{"compound": "bare ruthenium(0001)", "system": "tricarbonyl(trimethylenemethane)ruthenium adsorbed on a full inhibitor layer of isopropanol (bound by iPrOH → C3H7O* + ½ H2; 3.8 per nm²), less one molecule per cell,, in-plane cell area 1.57 nm², pressure of the gas 10 Pa", "method": "transition-state theory on r2SCAN+rVV10", "remark": "not checked against measurements; the inhibitors move aside, over an unknown barrier; with estimated vibrations", "log10 θeq of the intact molecule at 250 °C, neglecting reactions": 0.0}
{"compound": "Si(110):H with one Si–H bond per top-layer atom", "system": "aniline adsorbed, in-plane cell area 1.25 nm², pressure of the gas 10 Pa", "method": "transition-state theory on HSE06-D3(BJ)//r2SCAN+rVV10", "remark": "not checked against measurements", "log10 θeq of the intact molecule at 250 °C, neglecting reactions": -7.6}
{"compound": "monoclinic ZrO₂(-111), hydroxylated (4.5 bridging OH per nm²)", "system": "acetylacetone (enol) adsorbed, in-plane cell area 1.33 nm², pressure of the gas 10 Pa", "method": "transition-state theory on HSE06-D3(BJ)//r2SCAN+rVV10", "remark": "not checked against measurements", "log10 θeq of the intact molecule at 250 °C, neglecting reactions": -3.0}
{"compound": "bare tungsten(110)", "system": "Mo(C6H6)2 adsorbed on a full inhibitor layer of bis(dimethylamino)dimethylsilane (bound by SiMe2(NMe2)2 → SiC4H12N* + C2H6N*; 1.3 per nm²), in-plane cell area 1.48 nm², pressure of the gas 10 Pa", "method": "transition-state theory on optB88-vdW//r2SCAN+rVV10", "remark": "not checked against measurements; a structure isn't fully relaxed; with estimated vibrations", "log10 θeq of the intact molecule at 250 °C, neglecting reactions": -6.4}
{"compound": "H/O/TiN(111) with a full O layer on the next-layer N sites and an H:O ratio of 1:3, H sitting on O", "system": "tetrakis(dimethylamido)zirconium adsorbed, in-plane cell area 0.93 nm², pressure of the gas 10 Pa", "method": "transition-state theory on rev-vdW-DF2//r2SCAN+rVV10", "remark": "not checked against measurements; a lower, reacted state exists", "log10 θeq of the intact molecule at 250 °C, neglecting reactions": -9.9}
{"compound": "amorphous MoO₃ with an OH density of 4.1 nm⁻², as a model of native Mo oxide", "system": "pyridine adsorbed, in-plane cell area 1.46 nm², pressure of the gas 10 Pa", "method": "transition-state theory on ωB97M-V//r2SCAN+rVV10", "remark": "not checked against measurements; one patch of a glass that a learned potential made", "log10 θeq of the intact molecule at 250 °C, neglecting reactions": -5.6}
{"compound": "a-HfO₂ with an OH site density of 6.7 sites/nm²", "system": "(tert-butyl)phosphine adsorbed, in-plane cell area 1.19 nm², pressure of the gas 10 Pa", "method": "transition-state theory on optB88-vdW//r2SCAN+rVV10", "remark": "not checked against measurements; one patch of a glass that a learned potential made", "log10 θeq of the intact molecule at 250 °C, neglecting reactions": -3.3}
{"compound": "a-Al₂O₃ with an OH site density of 7.2 sites/nm²", "system": "GeCl4 adsorbed, in-plane cell area 1.11 nm², pressure of the gas 10 Pa", "method": "transition-state theory on optB88-vdW//r2SCAN+rVV10", "remark": "not checked against measurements; includes a surface proton's move; one patch of a glass that a learned potential made; the slab has a lower form", "log10 θeq of the intact molecule at 250 °C, neglecting reactions": -5.3}
{"compound": "amorphous SiO2 with 4.1 OH per nm²", "system": "tetrakis(tert-butoxo)hafnium adsorbed on a full inhibitor layer of bis(dimethylamino)dimethylsilane (bound by SiMe2(NMe2)2 + H* → SiC4H12N* + C2H7N; 2.1 per nm²), less one molecule per cell,, 1.45 nm² cell, gas at 10 Pa", "method": "transition-state theory on optB88-vdW//r2SCAN+rVV10", "remark": "not checked against measurements; crowded by its periodic images; one patch of a glass that a learned potential made; the reference layer relaxed to a lower form; the slab has a lower form; with estimated vibrations", "log10 θeq of the intact molecule at 250 °C, neglecting reactions": -3.1}
{"compound": "amorphous TiO2 with 4.1 OH per nm²", "system": "MoCl5 adsorbed on a full inhibitor layer of acetic acid (bound by AcOH + OH* → C2H3O2* + H2O; 4.1 per nm²), 1.46 nm² cell, gas at 10 Pa", "method": "transition-state theory on HSE06-D3(BJ)//r2SCAN+rVV10", "remark": "not checked against measurements; one patch of a glass that a learned potential made; with estimated vibrations", "log10 θeq of the intact molecule at 400 °C, neglecting reactions": -6.7}
{"compound": "Cu2O(100) with 5.6 bridging OH per nm² (a model of copper's native oxide)", "system": "RuO4 adsorbed, 1.43 nm² cell, gas at 10 Pa", "method": "transition-state theory on optB88-vdW//r2SCAN+rVV10", "remark": "not checked against measurements; an electron probably moves on adsorption; its electronic state is in doubt", "log10 θeq of the intact molecule at 250 °C, neglecting reactions": 0.0}
{"compound": "bare platinum(111)", "system": "MoCl5 adsorbed on a full inhibitor layer of acetylacetone (enol) (bound by Hacac → C5H7O2* + ½ H2; 2.4 per nm²), in-plane cell area 1.67 nm², pressure of the gas 10 Pa", "method": "transition-state theory on r2SCAN+rVV10", "remark": "not checked against measurements; with estimated vibrations", "log10 θeq of the intact molecule at 400 °C, neglecting reactions": -5.9}
{"compound": "amorphous Si₃N₄ with 4.3×10¹⁴ cm⁻² NH₂ and 4.3×10¹⁴ cm⁻² NH", "system": "RuO4 adsorbed on a full inhibitor layer of pivalic acid (bound by tBuCOOH + NH2* → C5H9O2* + NH3; 3.4 per nm²), less one molecule per cell,, in-plane cell area 1.16 nm², pressure of the gas 10 Pa", "method": "transition-state theory on r2SCAN+rVV10", "remark": "not checked against measurements; one patch of a glass that a learned potential made; the slab has a lower form; with estimated vibrations", "log10 θeq of the intact molecule at 250 °C, neglecting reactions": -5.0}
{"compound": "clean C54-TiSi₂(001) surface", "system": "tricarbonyl(trimethylenemethane)ruthenium adsorbed on a full inhibitor layer of butylphosphonic acid (bound by BuPO3H2 → PC4H10O3* + H*; 3.8 per nm²), in-plane cell area 1.57 nm², pressure of the gas 10 Pa", "method": "transition-state theory on optB88-vdW//r2SCAN+rVV10", "remark": "not checked against measurements; the slab has a lower form; with estimated vibrations", "log10 θeq of the intact molecule at 250 °C, neglecting reactions": -5.4}
{"compound": "bare copper(111)", "system": "HfCl4 adsorbed on a full inhibitor layer of acetylacetone (enol) (bound by Hacac → C5H7O2* + ½ H2; 2.7 per nm²), in-plane cell area 1.48 nm², pressure of the gas 10 Pa", "method": "transition-state theory on rev-vdW-DF2//r2SCAN+rVV10", "remark": "not checked against measurements; the inhibitors move aside, over an unknown barrier; with estimated vibrations", "log10 θeq of the intact molecule at 250 °C, neglecting reactions": 0.0}
{"compound": "NiSi(010) (bare, space group Pnma, shortest axis b)", "system": "HfCl4 adsorbed on a full inhibitor layer of (dimethylamino)trimethylsilane (bound by SiMe3(NMe2) → SiC5H14N* + ½ H2; 0.9 per nm²), in-plane cell area 1.13 nm², pressure of the gas 10 Pa", "method": "transition-state theory on rev-vdW-DF2//r2SCAN+rVV10", "remark": "not checked against measurements; the slab has a lower form; with estimated vibrations", "log10 θeq of the intact molecule at 250 °C, neglecting reactions": -1.1}